Computed values

## Ag2Au6Ge (No. 65)
r²SCAN results
mean Bader charge (Ag): 0.27 e
mean Bader charge (Au): -0.16 e
mean Bader charge (Ge): 0.39 e

## C12H16BrNO3 (No. 2)
r²SCAN+rVV10 results
mean Bader charge (C): 0.35 e
mean Bader charge (H): 0.05 e
mean Bader charge (O): -1.20 e
mean Bader charge (N): -1.24 e
mean Bader charge (Br): -0.17 e

## MnCo2Zn2 (No. 166)
r²SCAN results
mean Bader charge (Mn): 0.49 e
mean Bader charge (Co): -0.26 e
mean Bader charge (Zn): 0.02 e

## Sc2MgPd4In (P4/mmm)
r²SCAN results
mean Bader charge (Sc): 1.64 e
mean Bader charge (Mg): 1.57 e
mean Bader charge (Pd): -1.29 e
mean Bader charge (In): 0.32 e

## UNi4Al (No. 216)
r²SCAN results
mean Bader charge (U): 1.17 e
mean Bader charge (Ni): -0.51 e
mean Bader charge (Al): 0.88 e

## ZrTiNb (No. 6)
r²SCAN results
mean Bader charge (Zr): 0.12 e
mean Bader charge (Ti): 0.49 e
mean Bader charge (Nb): -0.61 e

## HfTi2S (No. 63)
r²SCAN results
mean Bader charge (Hf): 0.63 e
mean Bader charge (Ti): 0.60 e
mean Bader charge (S): -1.83 e

## K8CaTe6 (No. 121)
r²SCAN+rVV10 results
mean Bader charge (K): 0.77 e
mean Bader charge (Ca): 1.46 e
mean Bader charge (Te): -1.27 e

## La2In3Sn (No. 25)
r²SCAN results
mean Bader charge (La): 1.39 e
mean Bader charge (In): -0.62 e
mean Bader charge (Sn): -0.92 e

## Mn12SiP3 (No. 1)
r²SCAN results
mean Bader charge (Mn): 0.41 e
mean Bader charge (Si): -0.89 e
mean Bader charge (P): -1.36 e

## BiMgF5 (No. 15)
r²SCAN results
mean Bader charge (Bi): 2.30 e
mean Bader charge (Mg): 1.80 e
mean Bader charge (F): -0.82 e

## SrMoSbO6 (No. 163)
r²SCAN+U results
mean Bader charge (Sr): 1.72 e
mean Bader charge (Mo): 2.67 e
mean Bader charge (Sb): 3.04 e
mean Bader charge (O): -1.24 e

## kesterite Cu2ZnSnSe4 (I-4)
r²SCAN results
mean Bader charge (Cu): 0.42 e
mean Bader charge (Zn): 0.80 e
mean Bader charge (Sn): 1.22 e
mean Bader charge (Se): -0.72 e

## Pb2YUS6 (No. 146)
r²SCAN+rVV10 results
mean Bader charge (Pb): 1.14 e
mean Bader charge (Y): 2.04 e
mean Bader charge (U): 2.20 e
mean Bader charge (S): -1.09 e

## Ca3EuZr4O12 (No. 6)
r²SCAN results
mean Bader charge (Ca): 1.60 e
mean Bader charge (Eu): 1.63 e
mean Bader charge (Zr): 2.64 e
mean Bader charge (O): -1.41 e

## NaHgBF4 (C2/m)
r²SCAN results
mean Bader charge (Na): 0.93 e
mean Bader charge (Hg): 0.05 e
mean Bader charge (B): 2.52 e
mean Bader charge (F): -0.87 e

## CoPd3In2Se6 (No. 164)
r²SCAN results
mean Bader charge (Co): 0.61 e
mean Bader charge (Pd): 0.03 e
mean Bader charge (In): 0.80 e
mean Bader charge (Se): -0.38 e

## Fr3Al2H9 (No. 194)
r²SCAN results
mean Bader charge (Fr): 0.83 e
mean Bader charge (Al): 2.34 e
mean Bader charge (H): -0.80 e

## BiZnInS4 (No. 74)
r²SCAN results
mean Bader charge (Bi): 1.40 e
mean Bader charge (Zn): 1.01 e
mean Bader charge (In): 1.45 e
mean Bader charge (S): -0.97 e

## Ba4TiNb3O12 (No. 229)
r²SCAN+U results
mean Bader charge (Ba): 1.57 e
mean Bader charge (Ti): 2.21 e
mean Bader charge (Nb): 2.53 e
mean Bader charge (O): -1.34 e

## Sr2Fe(CN)2 (Ibam)
r²SCAN results
mean Bader charge (Sr): 1.48 e
mean Bader charge (Fe): 0.55 e
mean Bader charge (C): -0.07 e
mean Bader charge (N): -1.69 e

## NbMn2Co3 (No. 65)
r²SCAN results
mean Bader charge (Nb): 1.05 e
mean Bader charge (Mn): 0.45 e
mean Bader charge (Co): -0.65 e

## Ho7Co6Sn23 (P-3m1)
r²SCAN results
mean Bader charge (Ho): 1.47 e
mean Bader charge (Co): -0.62 e
mean Bader charge (Sn): -0.29 e

## C10H8O2 (No. 2)
r²SCAN+rVV10 results
mean Bader charge (C): 0.17 e
mean Bader charge (H): 0.09 e
mean Bader charge (O): -1.22 e

## FeCo5Al6 (Cmmm)
r²SCAN results
mean Bader charge (Fe): -2.14 e
mean Bader charge (Co): -2.04 e
mean Bader charge (Al): 2.05 e

## Ba2PdPtCu6 (No. 166)
r²SCAN results
mean Bader charge (Ba): 1.30 e
mean Bader charge (Pd): -0.74 e
mean Bader charge (Pt): -1.10 e
mean Bader charge (Cu): -0.13 e

## Ca6As3O2 (No. 139)
r²SCAN results
mean Bader charge (Ca): 1.45 e
mean Bader charge (As): -1.89 e
mean Bader charge (O): -1.51 e

## Na4CeSc3Se8 (No. 166)
r²SCAN results
mean Bader charge (Na): 0.86 e
mean Bader charge (Ce): 1.78 e
mean Bader charge (Sc): 1.83 e
mean Bader charge (Se): -1.34 e

## ZrCo3As2 (No. 12)
r²SCAN results
mean Bader charge (Zr): 1.69 e
mean Bader charge (Co): -0.09 e
mean Bader charge (As): -0.72 e

## Cd7(HPO4)2(PO4)2(SeO3)2 (No. 14)
r²SCAN results
mean Bader charge (Cd): 1.42 e
mean Bader charge (H): 0.67 e
mean Bader charge (P): 3.87 e
mean Bader charge (Se): 2.09 e
mean Bader charge (O): -1.41 e

## AgCuCo2F8 (No. 65)
r²SCAN+U results
mean Bader charge (Ag): 1.12 e
mean Bader charge (Cu): 1.56 e
mean Bader charge (Co): 1.58 e
mean Bader charge (F): -0.73 e

## AuScSnSe3 (No. 62)
r²SCAN+rVV10 results
mean Bader charge (Au): -0.16 e
mean Bader charge (Sc): 1.80 e
mean Bader charge (Sn): 1.04 e
mean Bader charge (Se): -0.89 e